| compound | space group | case | experimental value | method | enthalpy of formation [eV atom⁻¹] |
|---|---|---|---|---|---|
| cubic CeTl₃ | Pm-3m | - | formation enthalpy = -42.97 kcal/mol (AuCu3 type, 298 K, DTA) | r2SCAN | -0.36 |
| triclinic Al₆Cd₂S₉Se₂ | P1 | - | - | r2SCAN | -1.14 |
| hexagonal CsTaTe₃ | P6₃/mmc | - | - | HSEsol | -0.70 |
| monoclinic AlLiMgO₃ | C2/m | - | - | r2SCAN | -2.95 |
| orthorhombic Ag₂CsF₅ | Cmmm | - | - | r2SCAN | -1.78 |
| trigonal AlF₄In | P3₂21 | - | - | PBE | -2.86 |
| orthorhombic GaSbSe₃ | Pnma | - | - | r2SCAN+rVV10 | -0.46 |
| CsMgSb | P4/nmm | - | - | r2SCANh | -0.77 |
| rhombohedral Ca₃IMg₂N₃ | R3m | - | - | PBE | -0.89 |
| rhombohedral GaIr₃S₂Sn | R-3m | - | - | r2SCAN | -0.34 |
| tetragonal KSe₂Tl | I4/mcm | - | - | r2SCAN+rVV10 | -0.81 |
| orthorhombic AgCs₂F₆Ni | Cmcm | - | - | r2SCAN+U | -2.34 |
| tetragonal Mn₂NiPt | P4/mmm | - | - | r2SCAN | -0.53 |
| BeFe2(TeO3)4 | I-42d | - | - | r2SCAN+U | -1.48 |
| cubic double perovskite CoLa₂MnO₆ | Fm-3m | - | - | PBE | -2.41 |
| triclinic FH₄NSe₃ | P-1 | - | - | r2SCAN+D4 | -0.58 |
| monoclinic BiO₆TaTh | Pc | non-spin-polarized | - | r2SCAN | -2.97 |
| RaCuSi2O6 | P4/mmm | - | - | r2SCAN | -2.66 |
| monoclinic F₈Fe₃ | C2/m | - | - | r2SCAN+U | -2.54 |
| monoclinic Cl₂PtTe | C2/m | - | - | rev-vdW-DF2 | -0.50 |
| DyPd2Si | Pnma | - | - | PBE | -0.98 |
| triclinic N₂O₄S₆ | P1 | - | - | PBE+D3 | -0.24 |
| hexagonal Au₂Pa | P6/mmm | - | - | r2SCAN | -0.59 |
| triclinic FeHO₂ | P1 | - | FeHO2 (α, Pnma): formation enthalpy = -559.8 kJ/mol (298 K) | r2SCAN | -1.38 |